- WSe3 (space group P6/mmm): SevenNet-l3i5 (machine-learned potential) energy relative to the P4/ncc structure 209.7 meV/atom